When Ba3CaCr4(PO4)8 in C2 is calculated with r2SCAN+U, the theoretical density is 3.80 g/cm3 and the ΔE vs. competing phases is 26 meV atom⁻¹.
When SrCoGe2O6 in C2/c is calculated with r²SCAN, the elastic shear modulus is 50 GPa and the Young's modulus E is 131 GPa.